Crystal	Space group	System	Method	Remark	Result	lab value
Au6Sn2Bi	C2/c	(001) surface, 3.5 Å film	PBEsol	-	density of states within about 0.2 eV of the Fermi level 0.497 states/eV per atom	-
RuRhZnSn	#216	(1 1 0) surface plane, 8.7 Å slab	r2SCAN+rVV10	doubtful	density of states within about 0.2 eV of the Fermi level 0.562 states/eV per atom	-
Ni$_{3}$Fe	#123	-	BEEF-vdW	-	density of states within about 0.2 eV of the Fermi level 1.149 states/eV per atom; mean Fermi velocity 2.780 10⁵ m/s; spin polarisation near the Fermi level -70.60 %; largest spin moment on one atom 2.625 μB	Ni3Fe (Cu3Au type (L1_2), Pm-3m): ordered moment = 2.97 μB (for Fe, 298 K, neutron diffraction and magnetization)
Pt$_{3}$Ni$_{4}$	#160	(11$\bar{2}$0) surface plane, 6.6 Å slab	PBEsol	-	density of states within about 0.2 eV of the Fermi level 1.703 states/eV per atom; spin polarisation near the Fermi level -54.29 %; largest spin moment on one atom 0.887 μB	-